[HSE06 hybrid DFT] PdAg2Sn4 (C2/m): calculated VBM–CBM gap = 0.00 eV
[HSE06+D3(BJ)] TaWSSe3 (P-3m1), at 8 GPa: mean density of states in a window of roughly ±0.4 eV centred on EF = 0.285 states/eV per atom